Computed values

We ran r2SCAN+rVV10 on an S atom (bonded to 2 H, and to Si of the surface) of intact adsorbed H2S on Si(100)-p(2×2) (clean, buckled dimers) (areal coverage of 0.85 per square nanometer) (remark: at best metastable, as a reacted form is lower) and found that its shortest bond length S-H is 1.36 Å, its longest bond length S-H is 1.37 Å, its bond length S-Si (to the surface) is 2.37 Å and its height above the adsorbate-free surface's top heavy atom is 1.6 Å.